- bare amorphous HfO2 surface, reaction [C6H6N]* + Ru(tmm)(CO)3 → [C6H6N]Ru(tmm)(CO)2* + CO (Ru(tmm)(CO)3 = tricarbonyl(trimethylenemethane)ruthenium) at a full inhibitor layer of aniline (bound by aniline → C6H6N* + H*; 1.7 per nm²), 1.19 nm² of surface per supercell: optB88-vdW//r2SCAN+rVV10 (remark: not checked against measurements; an unconfirmed saddle; one patch of a glass that a learned potential made) ΔE‡ relative to the separated reactants 1.23 eV, activation barrier relative to the adsorbed state 2.16 eV
- clean Ru(0001), reaction HfCp2Me2 → C12H15Hf* + H* (by C-H scission; HfCp2Me2 = bis(cyclopentadienyl)dimethylhafnium) at a full inhibitor layer of acetylacetone (enol) (bound by Hacac → C5H7O2* + ½ H2; 2.5 per nm²), less one molecule per cell,, 1.57 nm² of surface per supercell: r2SCAN+rVV10 (remark: not checked against measurements) ΔE‡ relative to the separated reactants -0.42 eV, activation barrier relative to the adsorbed state 0.73 eV, transition-state energy difference between the inhibited and uninhibited surfaces (inhibited − uninhibited, each at its best site) 0.97 eV, final-state energy with products adsorbed, relative to reactants at infinite separation -1.23 eV
- clean W(110), reaction MoO2Br2 → MoO2Br* + Br* at a full inhibitor layer of bis(dimethylamino)dimethylsilane (bound by SiMe2(NMe2)2 → SiC4H12N* + C2H6N*; 1.3 per nm²), less one molecule per cell,, 1.48 nm² of surface per supercell: rev-vdW-DF2//r2SCAN+rVV10 (remark: not checked against measurements; an unconfirmed saddle; other bonds change too) ΔE‡ relative to the separated reactants -4.32 eV, transition-state energy difference between the inhibited and uninhibited surfaces (inhibited − uninhibited, each at its best site) 0.71 eV
- clean Cu(111), reaction HfCp(OMe)3 → Hf(C5H5)(OMe)2* + OMe* (HfCp(OMe)3 = (cyclopentadienyl)trimethoxohafnium) at a full inhibitor layer of acetic acid (bound by AcOH → C2H3O2* + ½ H2; 6.7 per nm²), less one molecule per cell,, 1.48 nm² of surface per supercell: r2SCAN+rVV10 (remark: not checked against measurements; the inhibitors move aside, over an unknown barrier) ΔE‡ relative to the separated reactants 0.06 eV, activation barrier relative to the adsorbed state 0.88 eV, transition-state energy difference between the inhibited and uninhibited surfaces (inhibited − uninhibited, each at its best site) 0.81 eV, final-state energy with products adsorbed, relative to reactants at infinite separation -0.91 eV